First-principles data

When Ti2CN (space group P4/mmm) is calculated with GFN1-xTB (tight binding), the average volume per atom is 10 Å³ per atom. We ran PBE on Mg2GeSiN4 (space group Pc) (+0.75% [010] uniaxial strain) and found that its average volume per atom is 11 Å³ per atom. We ran PBEsol on Cu2La2I (space group P-6m2) and found that its average volume per atom is 26 Å³ per atom. When CoNi2Ge6 (space group I4/mmm) is calculated with MACE-MPA-0 (machine-learned potential), the average volume per atom is 16 Å³ per atom. When Al6P3As2Sb (space group Cm) is calculated with MACE-MPA-0+D3(BJ) (machine-learned potential), the average volume per atom is 22 Å³ per atom. When Al4Cu11Ag (space group P-4m2) (external pressure of 6 GPa) is calculated with PBE, the average volume per atom is 12 Å³ per atom. When NbZrHf2O8 (space group Pmm2) is calculated with PET-OMat-S (machine-learned potential), the average volume per atom is 11 Å³ per atom. We ran PBEsol on PbTl2O3 (space group Cmcm) and found that its average volume per atom is 19 Å³ per atom.